## tetragonal W2CuAl5 [P4/mmm]
r²SCAN results
optical absorption per unit volume of a small spherical particle in water between 400 and 700 nm: 6.1 μm²/μm³
optical absorption per unit volume of a small spherical particle in water between 700 and 1350 nm: 2.0 μm²/μm³

## cubic Cs2CuAmBr6 [Fm-3m]
r²SCAN+rVV10 results
optical absorption per unit volume of a small spherical particle in water between 400 and 700 nm: 0.78 μm²/μm³
optical absorption per unit volume of a small spherical particle in water between 700 and 1350 nm: 1.1 μm²/μm³

## tetragonal TaMoIr2 [P4/mmm]
r²SCAN results
optical absorption per unit volume of a small spherical particle in water between 400 and 700 nm: 9.1 μm²/μm³
optical absorption per unit volume of a small spherical particle in water between 700 and 1350 nm: 5.7 μm²/μm³

## rhombohedral La8Ir3AuTe4 [R-3m]
r²SCAN+rVV10 results
optical absorption per unit volume of a small spherical particle in water between 400 and 700 nm: 8.6 μm²/μm³
optical absorption per unit volume of a small spherical particle in water between 700 and 1350 nm: 11 μm²/μm³

## tetragonal SrNi4Sn2 [I4/mcm]
r²SCAN results
optical absorption per unit volume of a small spherical particle in water between 400 and 700 nm: 21 μm²/μm³
optical absorption per unit volume of a small spherical particle in water between 700 and 1350 nm: 8.0 μm²/μm³

## orthorhombic La2Ga3Sn3 [Pmmm]
r²SCAN results
optical absorption per unit volume of a small spherical particle in water between 400 and 700 nm: 13 μm²/μm³
optical absorption per unit volume of a small spherical particle in water between 700 and 1350 nm: 3.0 μm²/μm³

## orthorhombic LuFeC2 [Amm2]
r²SCAN results
optical absorption per unit volume of a small spherical particle in water between 400 and 700 nm: 14 μm²/μm³
optical absorption per unit volume of a small spherical particle in water between 700 and 1350 nm: 7.0 μm²/μm³

## orthorhombic SrRhBi2 [Immm]
r²SCAN+rVV10 results
optical absorption per unit volume of a small spherical particle in water between 400 and 700 nm: 19 μm²/μm³
optical absorption per unit volume of a small spherical particle in water between 700 and 1350 nm: 7.4 μm²/μm³

## LaMnGa6 [P4/mmm]
r²SCAN results
optical absorption per unit volume of a small spherical particle in water between 400 and 700 nm: 12 μm²/μm³
optical absorption per unit volume of a small spherical particle in water between 700 and 1350 nm: 4.5 μm²/μm³

## Sr2AuP2 [C2/m]
r²SCAN+rVV10 results
optical absorption per unit volume of a small spherical particle in water between 400 and 700 nm: 10 μm²/μm³
optical absorption per unit volume of a small spherical particle in water between 700 and 1350 nm: 2.7 μm²/μm³

## YCu2Al [R-3m]
r²SCAN results
optical absorption per unit volume of a small spherical particle in water between 400 and 700 nm: 28 μm²/μm³
optical absorption per unit volume of a small spherical particle in water between 700 and 1350 nm: 5.3 μm²/μm³

## orthorhombic YbRhGe [Pnma]
r²SCAN results
optical absorption per unit volume of a small spherical particle in water between 400 and 700 nm: 19 μm²/μm³
optical absorption per unit volume of a small spherical particle in water between 700 and 1350 nm: 6.4 μm²/μm³

## tetragonal Ta2Sn [I4/mmm]
r²SCAN results
optical absorption per unit volume of a small spherical particle in water between 400 and 700 nm: 11 μm²/μm³
optical absorption per unit volume of a small spherical particle in water between 700 and 1350 nm: 4.4 μm²/μm³

## Ba5AgIn4 [P4/mmm]
r²SCAN results
optical absorption per unit volume of a small spherical particle in water between 400 and 700 nm: 33 μm²/μm³
optical absorption per unit volume of a small spherical particle in water between 700 and 1350 nm: 7.3 μm²/μm³

## hexagonal HfPdGa [P-62c]
r²SCAN results
optical absorption per unit volume of a small spherical particle in water between 400 and 700 nm: 12 μm²/μm³
optical absorption per unit volume of a small spherical particle in water between 700 and 1350 nm: 3.4 μm²/μm³

## orthorhombic LaMnNi4 [Cmmm]
r²SCAN results
optical absorption per unit volume of a small spherical particle in water between 400 and 700 nm: 15 μm²/μm³
optical absorption per unit volume of a small spherical particle in water between 700 and 1350 nm: 4.2 μm²/μm³

## LaZr2Si4 [Immm]
r²SCAN results
optical absorption per unit volume of a small spherical particle in water between 400 and 700 nm: 16 μm²/μm³
optical absorption per unit volume of a small spherical particle in water between 700 and 1350 nm: 4.7 μm²/μm³

## cubic Sc2Ir2O7 [Fd-3m]
r²SCAN results
optical absorption per unit volume of a small spherical particle in water between 400 and 700 nm: 0.86 μm²/μm³
optical absorption per unit volume of a small spherical particle in water between 700 and 1350 nm: 10 μm²/μm³

## orthorhombic Mg8AgAu2 [Immm]
r²SCAN results
optical absorption per unit volume of a small spherical particle in water between 400 and 700 nm: 12 μm²/μm³
optical absorption per unit volume of a small spherical particle in water between 700 and 1350 nm: 4.0 μm²/μm³

## tetragonal Pr2BiN [P4/nmm]
r²SCAN+rVV10 results
optical absorption per unit volume of a small spherical particle in water between 400 and 700 nm: 10 μm²/μm³
optical absorption per unit volume of a small spherical particle in water between 700 and 1350 nm: 4.2 μm²/μm³

## orthorhombic VRhIr2 [Amm2]
r²SCAN results
optical absorption per unit volume of a small spherical particle in water between 400 and 700 nm: 5.3 μm²/μm³
optical absorption per unit volume of a small spherical particle in water between 700 and 1350 nm: 2.2 μm²/μm³

## tetragonal YNiBi2 [P4/nmm]
r²SCAN results
optical absorption per unit volume of a small spherical particle in water between 400 and 700 nm: 19 μm²/μm³
optical absorption per unit volume of a small spherical particle in water between 700 and 1350 nm: 6.3 μm²/μm³

## La2Y2O [P4/mmm]
r²SCAN+rVV10 results
optical absorption per unit volume of a small spherical particle in water between 400 and 700 nm: 21 μm²/μm³
optical absorption per unit volume of a small spherical particle in water between 700 and 1350 nm: 5.3 μm²/μm³

## orthorhombic SrYNi2Ge4 [Amm2]
r²SCAN results
optical absorption per unit volume of a small spherical particle in water between 400 and 700 nm: 17 μm²/μm³
optical absorption per unit volume of a small spherical particle in water between 700 and 1350 nm: 8.8 μm²/μm³

## Ni7ZnSb2As2 [I4/mmm]
r²SCAN results
optical absorption per unit volume of a small spherical particle in water between 400 and 700 nm: 17 μm²/μm³
optical absorption per unit volume of a small spherical particle in water between 700 and 1350 nm: 3.5 μm²/μm³

## AgZn2Ga [Imm2]
r²SCAN results
optical absorption per unit volume of a small spherical particle in water between 400 and 700 nm: 6.7 μm²/μm³
optical absorption per unit volume of a small spherical particle in water between 700 and 1350 nm: 1.9 μm²/μm³

## TaCoAu [I4mm]
r²SCAN results
optical absorption per unit volume of a small spherical particle in water between 400 and 700 nm: 7.4 μm²/μm³
optical absorption per unit volume of a small spherical particle in water between 700 and 1350 nm: 2.5 μm²/μm³

## chalcopyrite TlCuS2
r²SCAN results
optical absorption per unit volume of a small spherical particle in water between 400 and 700 nm: 19 μm²/μm³
optical absorption per unit volume of a small spherical particle in water between 700 and 1350 nm: 7.0 μm²/μm³

## orthorhombic NdPtSn [Pnma]
r²SCAN results
optical absorption per unit volume of a small spherical particle in water between 400 and 700 nm: 17 μm²/μm³
optical absorption per unit volume of a small spherical particle in water between 700 and 1350 nm: 6.8 μm²/μm³

## monoclinic Cu7Ag [C2/m]
r²SCAN results
optical absorption per unit volume of a small spherical particle in water between 400 and 700 nm: 29 μm²/μm³
optical absorption per unit volume of a small spherical particle in water between 700 and 1350 nm: 0.96 μm²/μm³

## tetragonal Rh2CoGa [P4/mmm]
r²SCAN results
optical absorption per unit volume of a small spherical particle in water between 400 and 700 nm: 14 μm²/μm³
optical absorption per unit volume of a small spherical particle in water between 700 and 1350 nm: 5.0 μm²/μm³

## monoclinic YMg11In [C2/m]
r²SCAN results
optical absorption per unit volume of a small spherical particle in water between 400 and 700 nm: 8.9 μm²/μm³
optical absorption per unit volume of a small spherical particle in water between 700 and 1350 nm: 2.5 μm²/μm³